According to r2SCAN, cubic Cr4CoAgSe8 (F-43m, #216) has a Co–Se nearest-neighbor distance of 2.42 Å, a Cr–Se nearest-neighbor distance of 2.50 Å and an Ag–Se nearest-neighbor distance of 2.53 Å.
According to r2SCAN, MoRuP (P-62m) has a Ru–P nearest-neighbor distance of 2.27 Å and a Mo–P nearest-neighbor distance of 2.45 Å.
At the r2SCAN level, triclinic SnLi2KF8 (P-1, #2) shows a Li–F nearest-neighbor distance of 1.93 Å, a Sn–F nearest-neighbor distance of 1.96 Å and a K–F nearest-neighbor distance of 2.64 Å.
According to r2SCAN+rVV10, triclinic MnRb2Se2S (P-1, #2) has a Mn–S nearest-neighbor distance of 2.21 Å, a Mn–Se nearest-neighbor distance of 2.27 Å and a Rb–Se nearest-neighbor distance of 3.42 Å.